DFT results

compound, case, method, remark, O 1s XPS peak shift toward higher binding energy from the average position inside the amorphous HfO2 before the defect is introduced [eV]
all-amorphous HfO2-on-InGa3Zn2O8 stack, O atom (bonded to 3 Hf at 2.05 to 2.11 Å; 4.0 Å from the defect's centre; 3.9 Å into the amorphous HfO2 from the interface) at an O vacancy (charge +2; 5.8 Å into the amorphous HfO2 from the interface) in a stack, r2SCAN ΔSCF on HSE06 geometries, atoms' shifts narrowly missed their lab check; one small model of the interface, 0.15